Simulation summary

tetragonal ordered CaS₀.₅Se₀.₅ [P4̄m2] by TASK -> computed E_gap 5.2 eV
LaSe2 [Immm], +2.25% biaxial strain in the (010) plane by r²SCAN -> strain energy 7.660 meV per atom, average in-plane stress (tensile positive) 1.770 GPa
monoclinic Au₃Na₂CsBr₆ [C2/m] by r²SCAN (remark: without LO-TO splitting) -> highest phonon wavenumber at q = 0 (without LO–TO splitting) 248 cm⁻¹
monoclinic yttrium disilicide [C2/m] by HSE -> computed E_gap 0.0 eV [measured: YSi2 (phase not stated): band gap 0 eV (metallic, no gap)]